DFT results

zinc-blende CdS, substitutional germanium on the sulfur site (GeS) by DFT (r2SCAN) => Bader charge on Ge for defect charge state q = +4 0.82 e, Bader charge on Ge for defect charge state q = +2 0.38 e, Bader charge on Ge for defect charge state q = 0 -0.31 e, Bader charge on Ge for defect charge state q = -1 -0.42 e
α-TeO2 in P4_12_12, substitutional germanium on the tellurium site (GeTe) by DFT (r2SCAN) => Bader charge on Ge for defect charge state q = 0 2.45 e, Bader charge on Ge for defect charge state q = -2 1.42 e
wurtzite BeO in P6_3mc, substitutional germanium on the beryllium site (GeBe) by DFT (r2SCAN) => Bader charge on Ge for defect charge state q = -4 -1.36 e
2H-WS2, substitutional germanium on the sulfur site (GeS) by r2SCAN+rVV10 => Bader charge on Ge for defect charge state q = 0 0.07 e, Bader charge on Ge for defect charge state q = -1 -0.04 e, Bader charge on Ge for defect charge state q = -2 -0.10 e
beta-Ga2O3 in C2/m, Ge on Ga's site, on the 4i site with 4 O neighbours at a mean 1.85 Å by DFT (r2SCAN) => Bader charge on Ge for defect charge state q = +1 2.47 e
CuAu-ordered GaAlAs2 in P-4m2, Ge on Ga's site, an ordered alloy by DFT (r2SCAN) => Bader charge on Ge for defect charge state q = +1 0.56 e
ordered Hf0.5Zr0.5O2 in P-1, substitutional germanium on the zirconium site (GeZr), alloy with ordered site occupancies by DFT (r2SCAN) => Bader charge on Ge for defect charge state q = +2 2.53 e, Bader charge on Ge for defect charge state q = 0 2.48 e, Bader charge on Ge for defect charge state q = -2 1.41 e
α-AlF3, substitutional germanium on the aluminum site (GeAl) by DFT (r2SCAN) => Bader charge on Ge for defect charge state q = +1 2.88 e, Bader charge on Ge for defect charge state q = -1 1.64 e